Simulation summary

According to PBEsol, W diffusion along the coincidence interface of Ru(0001) with Si-terminated 3C-SiC(111) (matched at 4:3 surface cells, rotated by 30°, SiC strained by 1.4% and 1.4%) (remark: the same calculation in r2SCAN missed its lab check; an idealized interface) has an activation enthalpy of diffusion in the [2-1-10] direction, including any defect formation enthalpy of 4.59 eV, an activation enthalpy of diffusion in the [01-10] direction, including any defect formation enthalpy of 4.59 eV, an activation energy in the easiest direction minus the bulk value of -0.97 eV and a lowest grain-boundary diffusion activation energy relative to bulk, including the segregation energy of -1.35 eV.

At the optB88-vdW//rev-vdW-DF2 level, the reaction chd* → cyclo[CH2CHCHCHCHCH]* + H* on Mo(110) precovered with 2.3 (Cp) per nm² (1.75 nm² cell, chd: 1,3-cyclohexadiene) (remark: the same calculation in rev-vdW-DF2 missed its lab check on clean surfaces' barriers; the clean surface's cell may differ in width) shows a difference in gas-referenced transition-state energy between the covered and clean surfaces (covered − clean) of 0.32 eV.

At the HSE06 level, Ga on Si's site next to Ga on Si's site in alpha-quartz SiO2 (P3221) (in its lowest form at each charge) (remark: the supercell may bias an open shell's anisotropy; not checked against measurements) shows a change in defect formation energy at -1.5% volumetric strain under hydrostatic deformation, charge state -1, Fermi level at the VBM of 58 meV, a change in defect formation energy at +1.5% volumetric strain under hydrostatic deformation, charge state -1, Fermi level at the VBM of -56 meV, a change in defect formation energy at -2% biaxial strain in the (001) plane for charge state -1, with the Fermi level at the VBM of 166 meV, a change in defect formation energy at +2% biaxial strain in the (001) plane for charge state -1, with the Fermi level at the VBM of -183 meV, a formation energy at -1% strain under [100] uniaxial stress relative to the unstrained crystal, charge state -1, energetically most favourable orientation, Fermi level at the valence band maximum of 28 meV and a formation energy at +1% strain under [100] uniaxial stress relative to the unstrained crystal, charge state -1, energetically most favourable orientation, Fermi level at the valence band maximum of -71 meV.

According to DD-PBE0 on HSE06 geometries, the Y<sub>Hf</sub>-H<sub>i</sub> complex in HfO<sub>2</sub> (hafnium oxide) (Pca2<sub>1</sub>) (charge -1, spin 1/2, about C1 symmetry, nucleus: Y with 7 O at 2.19 to 2.36 Å and 1 H at 2.39 Å, part of the defect, 2.39 Å from the atom with the most spin) (remark: this charge is never the stable one; the electron may be partly the host's own; the isotropic part lacks core polarization) has an isotropic HFCC of ⁸⁹Y of 4.79 MHz and an Y-89 axial HFCC b (A∥ = a<sub>iso</sub> + 2b) of 0.09 MHz.

At the r2SCAN level, the Ge<sub>Zr</sub>-Si<sub>Zr</sub> complex in m-zirconia (q = 0) (remark: such values missed their lab check) shows an O 1s BE shift vs. defect-free bulk in the initial-state approximation (single atom 2.9 Å from the defect centre, higher-valued of 2 environments at this distance) of 0.42 eV, an initial-state O 1s core-level binding energy shift relative to the pristine crystal for an atom 3.2 Å from the defect center of -0.42 eV, an initial-state O 1s core-level binding-energy shift relative to the perfect crystal (single atom 3.5 Å from the defect center, lower value of the 2 inequivalent sites at that distance) of -0.65 eV, an O 1s BE shift vs. defect-free bulk in the initial-state approximation (single atom 3.5 Å from the defect centre, higher-valued of 2 environments at this distance) of 0.49 eV, an initial-state O 1s core-level binding energy shift relative to the pristine crystal for an atom 3.7 Å from the defect center of 0.43 eV and an initial-state O 1s core-level binding energy shift relative to the pristine crystal for an atom 4.3 Å from the defect center of -0.67 eV.

According to r2SCAN, an O atom (bonded to 1 In and 3 Ga; to 1 In and 2 Ga without the defect; 3.06 Å from the defect) at an O vacancy (charge +2; the missing O was bonded to 3 Ga; nearest metals Ga at 1.9 Å, Ga at 2.2 Å, Ga at 2.8 Å, Ga at 3.0 Å and Ga at 3.3 Å) in amorphous In-Ga oxide (In:Ga = 1:5) (remark: such values missed their lab check; a learned potential made the glass; includes a lasting rearrangement of the glass) has a C_Q(¹⁷O) of -2.20 MHz and a quadrupolar asymmetry of 0.77.

At the ωB97M-V//ωB97X-D3(BJ) level, the gas-phase dissociative electron attachment e⁻ + AsMe2(tBu) → AsMe2 + tBu⁻ (remark: not checked against measurements) shows an E<sub>th</sub> (thermochemical, 0 K) of 2.57 eV.

According to ωB97M-V//r²SCAN+rVV10, the reaction O-In(acac)2* + H2O → O-In(OH)(acac)* + Hacac (co-reactant's ligand exchange; following O-H* + In(acac)3 → O-In(acac)2* + Hacac; the grafted In is bonded to two O of the surface) on a-InGaZnO<sub>4</sub> surface, OH coverage 6.9 nm⁻² (periodic surface cell, 1.16 nm²) (remark: r2SCAN+rVV10 missed its lab check on barriers; a higher saddle may lie on the way; one patch of a glass that a learned potential made) has an energy barrier from a local minimum to a saddle point, largest along the path of 1.08 eV and an E<sub>TS</sub> − E(separated reactants) of 0.16 eV.

According to ωB97M-V/SMD//B3LYP-D4, the third intermediate in the aqueous cleavage of the B-N bond of B(NH2)2-NHB(NH2)2 (a cluster model of boron nitride) by water (3 further explicit waters, in pure water, associative path; at this point: adduct) has a B-N WBO (bond to leaving group) of 0.58, an IAO-derived charge of the boron center of 0.77 e, a q<sub>IAO</sub>(leaving N) of -0.70 e and a Wiberg index of the B–O bond just formed of 0.80.

According to RPBE//r²SCAN+rVV10, the reaction Ag* + Cl* + HBr(g) → Ag vacancy + AgBr(g) + HCl(g) at a top Ag atom (originally bonded to 4 Cl) on AgCl(100) surface (1.81 nm^2 surface supercell) (remark: r2SCAN+rVV10 missed its lab check on which materials etch; the whole slab distorted, so it may not be the real surface) has a net reaction energy per atom removed of 0.67 eV.

At the HSE06 level, Au<sub>Ga</sub> in beta-gallium oxide (C2/m) (charge -1, spin 1/2, on the Ga site with 6 O at a mean 2.00 Å, about C1 symmetry, nucleus: Ga with 4 O at 1.80 to 1.86 Å, 3.38 Å from the atom with the most spin) (remark: the isotropic part lacks core polarization) shows a ⁶⁹Ga isotropic hyperfine coupling of 11.4 MHz and a dipolar hyperfine coupling T(⁶⁹Ga) (A∥ = A<sub>iso</sub> + 2T) of 1.96 MHz.

At the RPBE//rev-vdW-DF2 level, the reaction IrCp(CO)2* → Ir(cyclo[CCHCHCHCH])(CO)2* + H* on Ir(211) precovered with 7.7 O per nm² (1.82 nm² cell) (remark: further bonds break past the saddle) shows an E<sub>TS</sub> relative to the gas-phase reactant of 1.51 eV and a difference in gas-referenced transition-state energy between the covered and clean surfaces (covered − clean) of 3.52 eV.

At the r²SCAN on PBEsol geometries level, a random distribution of Ar on the Ta sublattice of Ta (tantalum) (Im-3m) (defect-to-lattice-site ratio 6.0:100) (remark: many defects may have changed form on relaxing) shows a g(E<sub>F</sub>), electronic density of states per atom at the Fermi level of 1.0 states/(eV atom).

At the r²SCAN+rVV10//rev-vdW-DF2 level, the reaction HfCpCl3* + Si* → HfCpCl2* + SiCl* on Si-terminated HfSi(210) (axes b < c < a) (remark: the same calculation in rev-vdW-DF2 missed its lab check; no saddle, and the path may rise further) shows a forward barrier on the proposed reaction coordinate, measured from the reactants adsorbed apart from each other of 0.96 eV.

According to r2SCAN, polar orthorhombic (Pca21) HfO2 with Sc on 6.25% of the cation sites and compensating vacancies on 1.56% of the O sites ((111) film at +2% biaxial strain, one quasi-random Hf30Sc2O63 cell, uniform polarization reversal through the tetragonal structure) (remark: the same calculation in r2SCAN+rVV10 missed its lab check; real films switch at far lower fields) has a homogeneous-switching coercive field from the path's steepest slope, forward of 10.3 MV/cm and a homogeneous-switching coercive field from the path's steepest slope, backward of 11.7 MV/cm.

At the binary-encounter-Bethe (BEB) theory on Hartree-Fock orbitals with an ωB97M-V threshold level, gaseous AlMe(nBu) (name: butyl(methyl)aluminium) (remark: this method missed its lab check) shows a peak value of the total electron ionisation cross-section Q<sub>ion</sub> of 17.3 Å².

According to PW6B95-D3(BJ)//ωB97X-D3(BJ), the gas-phase protolysis Pt(CH3)2(cod) + H2O2 → Pt(CH3)(OOH)(cod) + CH4 (cod: 1,5-cyclooctadiene) (remark: the same calculation in ωB97M-V missed its lab check on activation energies) has an enthalpy of activation at 298 K (singlet pathway, from separated reactants) of 107.9 kJ/mol.

According to r²SCAN molecular dynamics, the N PKA in Si<sub>2</sub>N<sub>2</sub>O (disilicon dinitride oxide) (sinoite, lattice axes ordered c < b < a, site with 3 bonds to Si, 200-atom cell, 0 K, primary knock-on directed roughly 3° off [010], 26° from the nearest bond direction, line passing 0.6 Å from the N atom 2.8 Å ahead, single MD trajectory, recoil energy 27.1 eV) has a final count of defect atoms (interstitials + shifted atoms + antisites) of 2, a number of replacement atoms (excluding antisites) of 0.00 and a distance between the initial and final positions of the primary knock-on atom (PKA) of 1.4 Å.

At the harmonic transition-state theory on rev-vdW-DF2 level, the reaction Al(Me-amd)(CH3)* → Al(Me-amd)* + CH3* on Al/Cu-terminated θ-CuAl2(101) (Me-amd: N,N'-dimethylacetamidinate) (remark: this method missed its lab check on barriers) shows a log10(k<sub>1</sub>/s⁻¹), forward step, T = 200 °C of 6.1, a log10(k<sub>1</sub>/s⁻¹), forward step, T = 300 °C of 7.4, a log10(k<sub>1</sub>/s⁻¹), forward step, T = 400 °C of 8.3 and a log10(k<sub>rev</sub>/s⁻¹) at 300 °C, per site at unit coverages of 9.7.

At the PBEsol level, polar orthorhombic Hf<sub>0.5</sub>Zr<sub>0.5</sub>O<sub>2</sub> (space group 29) with cation-site Tm at 6.25% and compensating O vacancies on 1.56% of the O sublattice (zero stress, single Hf<sub>15</sub>Zr<sub>15</sub>Tm<sub>2</sub>O<sub>63</sub> SQS, single domain, axis 1 ∥ long axis, axis 3 ∥ P (fluorite reference)) (remark: not checked against measurements) shows a stiffness matrix element C11 of 363 GPa, a stiffness matrix element C22 of 373 GPa, a stiffness matrix element C33 of 369 GPa, a stiffness matrix element C23 of 127 GPa, a stiffness matrix element C13 of 117 GPa and a stiffness matrix element C12 of 148 GPa.

At the RPBE level, a Nb adatom on Pd(100) (remark: the same calculation in r2SCAN+rVV10 missed its lab check on barriers; the adatom is metastable, as it's lower once it enters or rearranges the surface; the program warned about an electronic state; the slab's magnetism may be an artefact) shows a surface migration energy by the hopping mechanism, easiest direction of 1.764 eV and an E<sub>a</sub> (exchange mechanism, adatom with surface atom) of 0.162 eV.

According to HSE06, a Ga dangling bond back-bonded to three N atoms near the interface of Si<sub>3</sub>N<sub>4</sub> on the polar faces of GaN (0.6 Å into the GaN from interface 1, the Ga face, (0001), of GaN against Si3N4, total charge 0, reaction: Ga• + H2 → Ga-H + H) (remark: one path at one site in one model; an end point may not be fully relaxed; not checked against measurements) has an asymptotic reaction energy (separated reactants to separated products) of 1.05 eV.

At the rev-vdW-DF2 level, atomic Si adsorbed on ferromagnetic Ni(100) (Si coverage 1.8 atoms/nm², lowest-energy site) (remark: this method missed its lab check on pure metals) shows a ΔE<sub>ads</sub>(Si) with respect to solid Si, exothermic negative of -1.25 eV.

According to binary-encounter-Bethe (BEB) theory on Hartree-Fock orbitals with an ωB97M-V threshold, gaseous Pt(CO)3(CNMe) (name: tricarbonyl(methyl isocyanide)platinum) (remark: not checked against measurements) has a peak value of the total electron ionisation cross-section Q<sub>ion</sub> of 19.4 Å² and a peak position of the electron-impact ionization cross section of 87 eV.